Simulation summary

Compound & Space group & Functional & Result \\
\hline
orthorhombic Y2CoPtAl4 & Amm2, no. 38 & r²SCAN & Y-4d N(EF) per eV per Y atom 0.79; Co-3d N(EF) per eV per Co atom 0.98; Pt-5d N(EF) per eV per Pt atom 0.17; Al-3p N(EF) per eV per Al atom 0.38 \\
tetragonal Ba2La2Bi2P & I4/mmm, no. 139 & r2SCAN+rVV10 & Ba-5d N(EF) per eV per Ba atom 0.88; La-5d N(EF) per eV per La atom 1.01; La-4f N(EF) per eV per La atom 0.13; Bi-6s N(EF) per eV per Bi atom 0.007; Bi-6p N(EF) per eV per Bi atom 0.058; P-3p N(EF) per eV per P atom 0.069 \\
hexagonal Ti4GePN2 & P-6m2, no. 187 & r²SCAN & Ti-3d N(EF) per eV per Ti atom 0.61; Ge-4s N(EF) per eV per Ge atom 0.025; Ge-4p N(EF) per eV per Ge atom 0.24; P-3p N(EF) per eV per P atom 0.065; N-2p N(EF) per eV per N atom 0.048 \\
Ta3Nb2Mo & P21/m & r²SCAN & Ta-5d N(EF) per eV per Ta atom 0.91; Nb-4d N(EF) per eV per Nb atom 0.89; Mo-4d N(EF) per eV per Mo atom 0.61 \\
tetragonal Sr2Au3Zn4Bi & P-4m2, no. 115 & r²SCAN & Sr-4d N(EF) per eV per Sr atom 0.61; Au-5d N(EF) per eV per Au atom 0.048; Zn-3d N(EF) per eV per Zn atom 0.005; Bi-6s N(EF) per eV per Bi atom 0.029; Bi-6p N(EF) per eV per Bi atom 0.28 \\
hexagonal PdCu2Au3In3 & P-62m, no. 189 & r²SCAN & Pd-4d N(EF) per eV per Pd atom 0.20; Cu-3d N(EF) per eV per Cu atom 0.074; Au-5d N(EF) per eV per Au atom 0.11; In-5s N(EF) per eV per In atom 0.16; In-5p N(EF) per eV per In atom 0.34 \\
tetragonal ScHf2P2 & P4/mbm, no. 127 & r²SCAN & Sc-3d N(EF) per eV per Sc atom 0.56; Hf-5d N(EF) per eV per Hf atom 0.56; P-3p N(EF) per eV per P atom 0.056 \\
tetragonal Ba2Mg4GaGe3 & P-4m2, no. 115 & r²SCAN & Ba-5d N(EF) per eV per Ba atom 0.41; Ga-4s N(EF) per eV per Ga atom 0.16; Ga-4p N(EF) per eV per Ga atom 0.82; Ge-4s N(EF) per eV per Ge atom 0.021; Ge-4p N(EF) per eV per Ge atom 0.80 \\
tetragonal Sr2PdCu4Ge3 & P-4m2, no. 115 & r²SCAN & Sr-4d N(EF) per eV per Sr atom 0.35; Pd-4d N(EF) per eV per Pd atom 0.29; Cu-3d N(EF) per eV per Cu atom 0.15; Ge-4s N(EF) per eV per Ge atom 0.028; Ge-4p N(EF) per eV per Ge atom 0.62 \\
Ti5Si3 & I4/mcm & r²SCAN & Ti-3d N(EF) per eV per Ti atom 0.94; Si-3p N(EF) per eV per Si atom 0.11 \\
Hf3Mn4P4 & Immm & r²SCAN & Hf-5d N(EF) per eV per Hf atom 0.67; Mn-3d N(EF) per eV per Mn atom 0.79; P-3p N(EF) per eV per P atom 0.11 \\
orthorhombic Y3Ir2PdIn2Sn & Amm2, no. 38 & r²SCAN & Y-4d N(EF) per eV per Y atom 0.78; Ir-5d N(EF) per eV per Ir atom 0.51; Pd-4d N(EF) per eV per Pd atom 0.21; In-5s N(EF) per eV per In atom 0.033; In-5p N(EF) per eV per In atom 0.71; Sn-5s N(EF) per eV per Sn atom 0.034 \\